DFT results

Task: estimate the LDA result for Hf₂RhAu₃ (space group P4mm, No. 99) (+0.5% uniaxial strain along [110]).
Answer: volume 17.1 Å³ per atom